| Compound | Symmetry | Theory | Result |
|---|---|---|---|
| La4RuRh | C2/c | r2SCAN | atomic volume 31.1 Å³/atom |
| Y2NiPd3Al4 | P-4m2 | r2SCAN | yttrium electric field gradient (Vzz) 2.97 ×10²¹ V/m²; asymmetry parameter η of the Y EFG tensor 0.10; nickel electric field gradient (Vzz) -0.12 ×10²¹ V/m²; asymmetry parameter η of the Ni EFG tensor 0.00; modulus of the nickel nuclear quadrupole coupling e²Qq/h 0.452 MHz; max. NQR freq. (Ni) 0.226 MHz |
| Rb2MgH2F2 | I4/mmm | r2SCAN | ΔE(VB1–VB2) 2.26 eV |
| Cs2PoI6 | Fm-3m | r2SCAN with spin–orbit coupling | spin-orbit-induced spin splitting in the valence band 0.00 meV; k-linear spin-splitting coefficient of the valence band 0.00 eV Å; SOC-induced conduction-band spin splitting 0.00 meV; spin-splitting coefficient α for conduction electrons 0.00 eV Å |
| La3Cu2Al3 | Cmcm | r2SCAN | stiffness matrix element C11 100 GPa; stiffness matrix element C12 28.8 GPa; stiffness matrix element C13 23.5 GPa; stiffness matrix element C22 95.6 GPa; stiffness matrix element C23 28.0 GPa; stiffness matrix element C33 80.1 GPa |
| CaP2S6 | C2/c | r2SCAN | ΔE(VB1–VB2) 0.07 eV |
| Sc2RuGe2 | P4/mbm | r2SCAN | ε1 at 633 nm 9.6; optical dielectric constant (imaginary part, 633 nm) 18 |
| SrNiGa | P4/nmm | r2SCAN | bulk resistivity times mean free path along the axis where the product is largest 28.3 ×10⁻¹⁶ Ω m² |